According to DFT-HSE06, Na2TlNbO4 (I-42m) has a theoretical smallest direct gap of 4.710 eV.

At the PET-OMat-S+D3(BJ) (machine-learned potential) level, Cs2ZnSiTe4 (I-42m) shows a volume of 35.7 Å³ per atom.

According to DFT-HSE06, TiCoGe (P-62m) (+3.6% biaxial strain in the (0001) plane) (remark: doubtful) has a lowest optical phonon at the zone centre (negative if imaginary) of 95.95 cm⁻¹.

According to DFT-r2SCAN, CsKNaSb (P-3m1) (-4.5% uniaxial strain along [11-20]) has a volume of 40.9 Å³ per atom.

According to PET-OMAD-S (machine-learned potential), CaMgPt2Al (I-4m2) has a lowest optical phonon at the zone centre (negative if imaginary) of 91.01 cm⁻¹.

According to DFT-r2SCAN, Sc3CoAl4 (Im-3m) has a magnetic moment of 0.28 μB per atom.

At the DFT-PBEsol level, RbIn2ClBr2 (I4/mmm) shows a lowest optical phonon at the zone centre (negative if imaginary) of 18.24 cm⁻¹, a mean electronic relative permittivity of 5.158 and a long-wavelength refractive index (mean over directions) of 2.271.

At the DFT-HSE06 level, BaAgSn3 (I4mm) (remark: without LO-TO splitting) shows a highest zone-center phonon of 165 cm⁻¹.